1. AlTa3(PO4)6 (R3): r2SCAN + spin-orbit coupling spin splitting of the valence band 0.00 meV, CB spin splitting 13 meV, conduction-band spin-splitting constant α 0.11 eV Å
2. barium zinc molybdenum nitride (Ba₂ZnMoN₄) (Pmmn, orthorhombic): r2SCAN + spin-orbit coupling spin splitting of the valence band 0.00 meV, k-linear spin-splitting coefficient of the valence band 0.00 eV Å, CB spin splitting 0.00 meV, conduction-band spin-splitting constant α 0.00 eV Å
3. cesium actinium tantalum oxide (CsAcTa₂O₇) (P4/mmm, tetragonal): r2SCAN + spin-orbit coupling spin splitting of the valence band 0.00 meV, k-linear spin-splitting coefficient of the valence band 0.00 eV Å, CB spin splitting 0.00 meV, conduction-band spin-splitting constant α 0.00 eV Å
4. cerium ruthenium hydride (CeRuH₆) (R3̄m, rhombohedral): r2SCAN + spin-orbit coupling spin splitting of the valence band 0.00 meV, k-linear spin-splitting coefficient of the valence band 0.00 eV Å, CB spin splitting 0.00 meV, conduction-band spin-splitting constant α 0.00 eV Å